| Compound | Symmetry | Method | Result |
|---|---|---|---|
| MgSc4Se5 | I4/m | r2SCAN | colour parameter L* 56; CIE 1976 a* coordinate 35; CIELAB b* 38; colour coordinate C* (CIELAB) 52 |
| BaBi2Ta2O9 (barium bismuth tantalate) | Cmc21 | HSE06 | theoretical SOC-corrected band gap 3.74 eV |
| Y3Al3Cr2O12 | Ia-3d | r2SCAN+U | formation energy per atom -3.4 eV per atom |
| La3PdCu3 | Imm2 | r2SCAN | orbital-resolved DOS at E_F for La 5d (eV⁻¹ per La atom) 1.08; orbital-resolved DOS at E_F for La 4f (eV⁻¹ per La atom) 0.10; orbital-resolved DOS at E_F for Pd 4d (eV⁻¹ per Pd atom) 0.12; orbital-resolved DOS at E_F for Cu 3d (eV⁻¹ per Cu atom) 0.072 |